First-principles data

Y<sub>2</sub>NpPuO<sub>8</sub> (Pmmm, orthorhombic) | r2SCAN shifted to the HSE06 gap | refractive index in the long-wavelength limit 2.71 | clamped-ion dielectric permittivity ε(∞) 7.34 | optical constant n at 589 nm 3.61 | long-wavelength Δn 0.705 | refractive-index anisotropy at 589 nm 2.109 | direct absorption edge (α = 1 μm⁻¹) 1.90 eV
MgTa<sub>2</sub>N<sub>4</sub> (Cmcm, orthorhombic) | r2SCAN shifted to the HSE06 gap | refractive index in the long-wavelength limit 3.07 | clamped-ion dielectric permittivity ε(∞) 9.42 | optical constant n at 589 nm 3.61 | long-wavelength Δn 0.303 | refractive-index anisotropy at 589 nm 0.634 | direct absorption edge (α = 1 μm⁻¹) 2.15 eV